Computed values

V2CSb (space group P63/mmc), +4.5% biaxial strain in the (0001) plane, other dimensions held
functional: PET-MAD-S 1.6 (machine-learned potential)
E_strained − E_unstrained: 58.29 meV atom⁻¹
mean in-plane stress (negative in compression): 13.87 GPa

SnMoS4, sheet, +3.2% biaxial strain in its plane
functional: PET-MAD-S 1.6 (machine-learned potential)
E_strained − E_unstrained: 21.14 meV atom⁻¹
avg. in-plane σ_2D (tension > 0): 2.711 N/m

α-dimagnesium tricarbide, +2% biaxial strain in the (001) plane
functional: r2SCAN meta-GGA
E_strained − E_unstrained: 6.497 meV atom⁻¹
mean in-plane stress (negative in compression): 4.222 GPa

PtNiMg4S8 (space group C2/m), -1.6% uniaxial strain along [100]
functional: r2SCAN meta-GGA
E_strained − E_unstrained: 1.246 meV atom⁻¹
uniaxial stress σ (positive in tension): -1.240 GPa

ordered Mg0.25Hg0.75S (space group R3m), +1.5% biaxial strain in the (11-20) plane
functional: DFT-LDA
E_strained − E_unstrained: 2.564 meV atom⁻¹
mean in-plane stress (negative in compression): 1.130 GPa

MnMg7O8 (space group P4/mmm), +1% uniaxial strain along [110]
functional: rigid-ion Morse (force field)
E_strained − E_unstrained: 0.721 meV atom⁻¹
uniaxial stress σ (positive in tension): 2.370 GPa

MoSe2 (space group C2/m), +2.25% biaxial strain in the (100) plane, other dimensions held
functional: DFT-LDA
E_strained − E_unstrained: 15.08 meV atom⁻¹
mean in-plane stress (negative in compression): 5.103 GPa

1T-platinum disulphide, +2.25% shear strain between [11-20] and [0001]
functional: GFN1-xTB (tight binding)
remark: doubtful: it relaxed to a cell whose proportions differ from the given one's by over 8%
E_strained − E_unstrained: -164.9 meV atom⁻¹
shear stress σ_s: 3.744 GPa

Ca4BaTe3Se2 (space group Cm), +2.4% biaxial strain in the (010) plane, other dimensions held
functional: PET-OMat-S (machine-learned potential)
E_strained − E_unstrained: 9.687 meV atom⁻¹
mean in-plane stress (negative in compression): 1.894 GPa

NiPtCoFe (space group Pmmm), +1% biaxial strain in the (001) plane
functional: PET-OMat-S (machine-learned potential)
E_strained − E_unstrained: 2.058 meV atom⁻¹
mean in-plane stress (negative in compression): 2.598 GPa

Mo5Ta3 (space group Imm2), +2% biaxial strain in the (100) plane, other dimensions held
functional: r2SCAN meta-GGA
remark: doubtful: two programs disagree under PBEsol
E_strained − E_unstrained: 22.89 meV atom⁻¹

ZnCd3S3Te (space group P3m1), -2% uniaxial strain along [11-20]
functional: r2SCAN meta-GGA
E_strained − E_unstrained: 1.733 meV atom⁻¹
uniaxial stress σ (positive in tension): -1.006 GPa

B8P6SbAs (space group Amm2), -3.6% uniaxial strain along [001], other dimensions held
functional: PET-OMAD-S (machine-learned potential)
E_strained − E_unstrained: 13.95 meV atom⁻¹
uniaxial stress σ (positive in tension): -10.05 GPa

PdPt7 (space group Fm-3m), +2.25% biaxial strain in the (001) plane
functional: EAM (force field)
E_strained − E_unstrained: 9.781 meV atom⁻¹
mean in-plane stress (negative in compression): 4.322 GPa

InAl3BAs5 (space group R3m), +1.5% shear strain between [11-20] and [1-100]
functional: MACE-MPA-0 (machine-learned potential)
E_strained − E_unstrained: 0.494 meV atom⁻¹
shear stress σ_s: 0.463 GPa

ordered In0.25Al0.75S (space group P63mc), +3% biaxial strain in the (0001) plane, other dimensions held
functional: HSE06+D3
remark: doubtful: two programs disagree under rev-vdW-DF2
E_strained − E_unstrained: 16.21 meV atom⁻¹